DFT results

1. one Sb atom on free-standing monolayer h-BN with a four-atom hole (one B and its three neighbours), where it lands, in a periodic sheet of 68 atoms: HSE06+rVV10 on r2SCAN+rVV10 geometries ε_HOMO relative to E_vac on the atom's side -5.20 eV, lowest unoccupied level relative to vacuum on the atom side -3.31 eV